formula & symmetry & theory & result \\
\hline
Pd₄Y₃LaO₁₀ & Pm & DFT (r2SCAN) & mean distance from La to its 8 nearest neighbours 2.523 Å; mean distance from Y to its 8 nearest neighbours 2.443 Å \\
In₄Y₃LaO₁₂ & Pm & DFT (r2SCAN) & mean distance from La to its 8 nearest neighbours 2.615 Å; mean distance from Y to its 8 nearest neighbours 2.516 Å \\
Bi₄Y₄GdLa₃ & C2/m & DFT-PBEsol & mean distance from La to its 8 nearest neighbours 3.273 Å; mean distance from Gd to its 8 nearest neighbours 3.258 Å \\
Y₃LaSe₈ & Cm & DFT-PBEsol & mean distance from La to its 8 nearest neighbours 3.160 Å; mean distance from Y to its 8 nearest neighbours 3.080 Å \\
La3YIn4O12 & Pm & DFT (r2SCAN) & mean distance from La to its 8 nearest neighbours 2.626 Å; mean distance from Y to its 8 nearest neighbours 2.524 Å \\